Simulation summary

| compound | space group | case | theory | remark | surface formation energy [J/m^2] |
|---|---|---|---|---|---|
| (001)-oriented CsAlSe2 surface | C2/c | 22.2-Å-thick slab | WC | doubtful: it includes the strain energy of another functional's geometry | 0.4 |
| MgZnSe2 | Pmn21 | (100) surface, 8.2 Å film | r2SCAN meta-GGA | - | 0.5 |
| (001)-oriented Co8Ga surface | I4/mmm | 5.2-Å-thick slab | r2SCAN meta-GGA | - | 2.3 |
| (100)-oriented PbSnSe2 surface | P4/nmm | 6.5-Å-thick slab | PET-MAD-S 1.6 (machine-learned potential) | - | 0.5 |
| (100)-oriented La2Pt2In surface | P4/mbm | 11.8-Å-thick slab | r2SCAN meta-GGA | - | 1.3 |
| (11-20)-oriented Sc4IrCu2In surface | R-3m | 11.6-Å-thick slab | PET-OMat-S (machine-learned potential) | - | 1.1 |
| (100)-oriented Rb2MnHgCl6 surface | Fm-3m | 7.2-Å-thick slab | DFT (PBEsol) | not the ground state | 0.2 |
| (010)-oriented Ga4P3Sb surface | Cm | 5.9-Å-thick slab | r²SCAN+D3(BJ)+SOC | doubtful: it includes the strain energy of another functional's geometry | 0.9 |
| (101)-oriented scheelite LiYF4 surface | - | 9.3-Å-thick slab | r²SCAN+rVV10 | doubtful: the cell's symmetry or starting geometry may have kept it from a lower structure | 1.3 |
| (100)-oriented HfNb5C4 surface | C2/m | 19.9-Å-thick slab | HSEsol | doubtful: it includes the strain energy of another functional's geometry | 2.5 |
| (11-20)-oriented KPtO6I surface | P312 | 5.2-Å-thick slab | r²SCAN+D3(BJ)-ATM | - | 1.0 |
| (100)-oriented CaTiF6 surface | C2/m | 12.3-Å-thick slab | r2SCAN meta-GGA | - | 0.3 |